Calculated properties

* anatase TiO$_2$ supercell of 16 formula units with 1 Y and 1 V substituting for Ti, lowest arrangement found, stress-free, space group P1, the ideal anatase cell's axes a ≤ b: PBEsol on r2SCAN+rVV10 geometries (remark: not checked against measurements) mean Born effective charge Z*$_{aa}$ of Y 3.85 e, mean Born charge of yttrium in the b direction 4.44 e, mean Born effective charge Z*$_{cc}$ of Y 4.30 e, mean Born effective charge Z*$_{aa}$ of O -3.03 e, mean Born charge of oxygen in the b direction -3.11 e, mean Born effective charge Z*$_{cc}$ of O -2.76 e